Calculated properties

r2SCAN meta-GGA predicts that the (110) face of tetragonal Y₅Cu₄Ga [P4/mmm] (4.9 Å slab) has a vacuum work function of 3.23 eV.